{"formula": "C2 F2 O4 Xe1", "sg": "C2/m", "case": "ε_biax = -4.5% in the (100) plane", "xc": "HSE12", "remark": "doubtful", "direction-averaged hole mass m_h (harmonic mean) [m_0]": 3.219}
{"formula": "O6 Pb1 Sr1 Te1", "sg": "P312", "xc": "DFT-r2SCAN", "direction-averaged hole mass m_h (harmonic mean) [m_0]": 4.538, "Hill-averaged shear modulus G_H [GPa]": 41.30, "VRH-averaged elastic modulus E [GPa]": 107.6, "c11 [GPa]": 199.5, "c12 [GPa]": 105.9}
{"formula": "C₄H₅N₃O₂", "sg": "P1", "case": "uniaxial strain ∥ [010]: +2%", "xc": "rVV10", "direction-averaged hole mass m_h (harmonic mean) [m_0]": 1.604, "strain energy [meV per atom]": 0.391, "uniaxial stress (tension positive) [GPa]": 0.608}
{"formula": "wolframite-type gallium tantalate", "case": "ε_biax = +1% in the (001) plane", "xc": "DFT-PBEsol", "remark": "doubtful", "direction-averaged hole mass m_h (harmonic mean) [m_0]": 2.144}